LDA gives CdZn3S3Se (R3m) a Debye temperature from elastic constants of 297.0 K. HSE06 gives MnCo₃Se₄ (P4̄3m) a net magnetization of 1.75 μB/atom. PBEsol gives Mg4GaNbO8 (F-43m) a mean atomic volume of 10.7 A^3/atom. r2SCAN gives Ru₂AgCu₃ (Amm2) an E_f of 0.47 eV atom⁻¹. PET-MAD-S 1.6 (machine-learned potential) predicts that BaAl (Cmcm) has a mean atomic volume of 37.7 A^3/atom. r2SCAN predicts that YPd (Cmcm) ([010] axis strained uniaxially by +1.2%) has a lattice constant a of 3.720 Å, a b-axis lattice constant of 10.59 Å, a lattice constant c of 4.544 Å, a density of 7.250 g/cm³, a ⟨dNN⟩ of 2.922 Å and a shortest Pd nearest-neighbour distance of 2.904 Å. r2SCAN predicts that Ti₃Mo₂Si₂C₇ (R3m) ((0001) in-plane biaxial strain of -1.5%) has an E(ε) − E(0) of 5.777 meV atom⁻¹ and a mean in-plane normal stress in the tension-positive convention of -5.161 GPa. PBEsol predicts that BaSrNb₂O₆ (Fm3̄m) (pressure: 10 GPa) has a mean atomic volume of 12.6 A^3/atom. r2SCAN predicts that hexagonal lithium iodate ((0001) in-plane biaxial strain of -0.8%) (remark: without LO-TO splitting) has a highest optical phonon frequency at Γ of 818 cm-1. In the lab, unstrained LiIO3 (P63) shows a highest zone-centre phonon of 848 cm⁻¹ (single crystal, E1 polar mode, Raman). PBEsol gives rubidium hydrogen sulfide (RbHS) (Cmcm) (pressure: 1.5 GPa) a min. optical phonon freq. at Γ (imag. as negative) of 54.29 cm-1, a ⟨ε∞⟩ of 3.197 and an isotropically averaged refractive index n(λ → ∞) of 1.788. HSE06 predicts that Heusler ZrPd₂In (remark: without LO-TO splitting) has a highest optical phonon frequency at Γ of 167 cm-1. PBEsol gives Ba₄SnSiS₈ (Pm) (remark: doubtful: the cell and its end members may not have kept one structure) an alloy formation enthalpy from the P21/m parent compounds Ba₂SiS₄ and Ba₂SnS₄ of 8.373 meV atom⁻¹.